| Compound | System | Method | Remark | Result |
|---|---|---|---|---|
| added fluorine atom in amorphous Ta36Si14N50 | in one cell, at the most stable site, with nearby atoms Ta 2.05, Ta 2.19, N 2.42 Å away, without zero-point energy | RPBE on rescaled r2SCAN geometries | not checked against measurements; a learned potential made the glass | solution energy E_sol at the lowest-energy site (per atom, referenced to F2 gas) -3.34 eV |
| an extra N atom in amorphous Ta36Si14N50 | in one cell, at the most stable site, with nearby atoms Si 1.74, Si 1.79, Ta 2.16, Ta 2.18 Å away, without zero-point energy | DFT-r2SCAN | not checked against measurements; a cell of the glass isn't fully settled; a learned potential made the glass | solution energy E_sol at the lowest-energy site (per atom, referenced to N2 gas) -1.97 eV |
| an extra O atom in amorphous WN | in one cell, at the most stable site, with nearby atoms W 1.99, W 2.11, W 2.17, W 2.18 Å away, without zero-point energy | PBEsol on rescaled r2SCAN geometries | not checked against measurements; a learned potential made the glass | dissolution energy per atom from gaseous triplet O2 at the most stable site -2.05 eV |
| added hydrogen atom in amorphous TiSi | in one cell, at the most stable site, with nearby atoms Ti 1.86, Ti 1.86, Ti 1.90, Ti 1.91 Å away, without zero-point energy | PBEsol on rescaled r2SCAN geometries | not checked against measurements; a learned potential made the glass | solution energy E_sol at the lowest-energy site (per atom, referenced to H2 gas) -0.62 eV |
| an extra F atom in amorphous Ru50Ta50 | in one cell, at the most stable site, with nearby atoms Ta 2.15, Ta 2.16, Ru 2.28, Ta 2.28, Ta 2.68 Å away, without zero-point energy | RPBE on rescaled r2SCAN geometries | not checked against measurements; a learned potential made the glass | solution energy E_sol at the lowest-energy site (per atom, referenced to F2 gas) -1.33 eV |
| added fluorine atom in amorphous WSi2 | mean over cells, without zero-point energy | DFT-r2SCAN | not checked against measurements; a cell of the glass isn't fully settled; a most stable site has a host atom moved to another place, and a lower one may have been missed; a learned potential made the glass | solution energy E_sol at the lowest-energy site (per atom, referenced to F2 gas) -2.62 eV |
| an extra O atom in amorphous TiN | mean over cells, without zero-point energy | RPBE on rescaled r2SCAN geometries | not checked against measurements; a most stable site has a host atom moved to another place, and a lower one may have been missed; a learned potential made the glass | dissolution energy per atom from gaseous triplet O2 at the most stable site -4.13 eV |
| added chlorine atom in amorphous MoN | in one cell, at the most stable site, with nearby atoms Mo 2.54, Mo 2.58, Mo 2.58, N 2.91 Å away, without zero-point energy | RPBE on rescaled r2SCAN geometries | not checked against measurements; a site's energy may be too low, if the glass itself settled; a most stable site has a host atom moved to another place, and a lower one may have been missed; a learned potential made the glass | solution energy E_sol at the lowest-energy site (per atom, referenced to Cl2 gas) -0.52 eV |
| added oxygen atom in amorphous Ti42Si8N50 | in one cell, at the most stable site, with nearby atoms Si 1.61, Ti 1.87, N 2.56 Å away, without zero-point energy | RPBE on rescaled r2SCAN geometries | not checked against measurements; a learned potential made the glass | dissolution energy per atom from gaseous triplet O2 at the most stable site -4.15 eV |
| added oxygen atom in amorphous Ti35Al15N50 | in one cell, at the most stable site, with nearby atoms Al 1.81, Ti 1.96, Ti 2.22, Ti 2.31 Å away, without zero-point energy | DFT-r2SCAN | not checked against measurements; a learned potential made the glass | dissolution energy per atom from gaseous triplet O2 at the most stable site -5.45 eV |
| added oxygen atom in amorphous Ta4N5 | in one cell, at the most stable site, with nearby atoms Ta 2.09, Ta 2.10, Ta 2.19 Å away, without zero-point energy | PBEsol on rescaled r2SCAN geometries | not checked against measurements; a learned potential made the glass | dissolution energy per atom from gaseous triplet O2 at the most stable site -3.93 eV |
| added hydrogen atom in amorphous Ni50Zr50 | in one cell, at the most stable site, with nearby atoms Zr 2.05, Zr 2.08, Zr 2.10, Zr 2.19 Å away, without zero-point energy | DFT-r2SCAN | this method missed its lab check on diffusion barriers; a learned potential made the glass | solution energy E_sol at the lowest-energy site (per atom, referenced to H2 gas) -0.92 eV |
| an extra H atom in amorphous Pd78Cu6Si16 | in one cell, at the most stable site, with nearby atoms Pd 1.80, Pd 1.84, Pd 1.92, Pd 1.99 Å away, without zero-point energy | RPBE on rescaled r2SCAN geometries | the same calculation in r2SCAN missed its lab check on diffusion barriers; a learned potential made the glass | solution energy E_sol at the lowest-energy site (per atom, referenced to H2 gas) -0.10 eV |
| added oxygen atom in amorphous Mo2C | in one cell, at the most stable site, with nearby atoms Mo 2.05, Mo 2.05, Mo 2.06, Mo 2.06, Mo 2.25 Å away, without zero-point energy | PBEsol on rescaled r2SCAN geometries | not checked against measurements; a learned potential made the glass | dissolution energy per atom from gaseous triplet O2 at the most stable site -2.49 eV |
| added hydrogen atom in amorphous WSi2 | in one cell, at the most stable site, with nearby atoms W 1.74, Si 2.11, Si 2.39 Å away, without zero-point energy | DFT-r2SCAN | not checked against measurements; a learned potential made the glass | solution energy E_sol at the lowest-energy site (per atom, referenced to H2 gas) 0.03 eV |
| added fluorine atom in amorphous Ta2N | in one cell, at the most stable site, with nearby atoms Ta 2.21, Ta 2.32, Ta 2.71, Ta 2.78 Å away, without zero-point energy | DFT-r2SCAN | not checked against measurements; a most stable site has a host atom moved to another place, and a lower one may have been missed; a learned potential made the glass | solution energy E_sol at the lowest-energy site (per atom, referenced to F2 gas) -3.99 eV |
| added hydrogen atom in amorphous Ti35Si22N43 | in one cell, at the most stable site, with nearby atoms Ti 1.82, Ti 1.90, Ti 2.07 Å away, without zero-point energy | PBEsol on rescaled r2SCAN geometries | not checked against measurements; a learned potential made the glass | solution energy E_sol at the lowest-energy site (per atom, referenced to H2 gas) -0.62 eV |
| added fluorine atom in amorphous Ti42Si8N50 | in one cell, at the most stable site, with nearby atoms Ti 2.03, Ti 2.10, Ti 2.36 Å away, without zero-point energy | DFT-r2SCAN | not checked against measurements; a most stable site has a host atom moved to another place, and a lower one may have been missed; a learned potential made the glass | solution energy E_sol at the lowest-energy site (per atom, referenced to F2 gas) -5.08 eV |
| an extra O atom in amorphous Ru72B28 | mean over cells, without zero-point energy | RPBE on rescaled r2SCAN geometries | not checked against measurements; a learned potential made the glass | dissolution energy per atom from gaseous triplet O2 at the most stable site -0.20 eV |
| added oxygen atom in amorphous Ta75Si25 | in one cell, at the most stable site, with nearby atoms Ta 2.07, Ta 2.11, Ta 2.12, Ta 2.14, Ta 2.15 Å away, without zero-point energy | DFT-r2SCAN | not checked against measurements; a learned potential made the glass | dissolution energy per atom from gaseous triplet O2 at the most stable site -4.00 eV |
| added carbon atom in amorphous Ta36Si14N50 | in one cell, at the most stable site, with nearby atoms Si 1.94, Si 1.95, Ta 2.12, Ta 2.15, Ta 2.47 Å away, without zero-point energy | PBEsol on rescaled r2SCAN geometries | not checked against measurements; a learned potential made the glass | solution energy at the most stable site (per atom, from diamond) -0.15 eV |
| added chlorine atom in amorphous Ti42Si8N50 | in one cell, at the most stable site, with nearby atoms Ti 2.44, Ti 2.55, Ti 2.62, Ti 2.75 Å away, without zero-point energy | DFT-r2SCAN | not checked against measurements; a site's energy may be too low, if the glass itself settled; a most stable site has a host atom moved to another place, and a lower one may have been missed; a learned potential made the glass | solution energy E_sol at the lowest-energy site (per atom, referenced to Cl2 gas) -2.26 eV |
| an extra O atom in amorphous Ti35Si22N43 | in one cell, at the most stable site, with nearby atoms Si 1.71, Ti 2.09, Ti 2.14, Ti 2.17, Ti 2.30 Å away, without zero-point energy | PBEsol on rescaled r2SCAN geometries | not checked against measurements; a site's energy may be too low, if the glass itself settled; a most stable site has a host atom moved to another place, and a lower one may have been missed; a learned potential made the glass | dissolution energy per atom from gaseous triplet O2 at the most stable site -4.28 eV |
| an extra F atom in amorphous TaN | in one cell, at the most stable site, with nearby atoms Ta 2.16, Ta 2.25, Ta 2.39, N 2.44, N 2.47 Å away, without zero-point energy | PBEsol on rescaled r2SCAN geometries | not checked against measurements; a learned potential made the glass | solution energy E_sol at the lowest-energy site (per atom, referenced to F2 gas) -3.49 eV |